Simulation summary

We ran GGA-PBEsol on a neutral vacancy on the silicon sublattice in YAuSi [No. 186] (24-site supercell, all Δμ = 0 relative to the elemental phases) and found that its defect formation energy is 2.0 eV.
When a neutral Al vacancy (site 2 of 2) in TiRu4Al3 [I4/mmm] (32-atom cell, from the pure elements) is calculated with rev-vdW-DF2 (remark: doubtful: it includes the strain energy of another functional's geometry), the defect formation energy is 4.3 eV.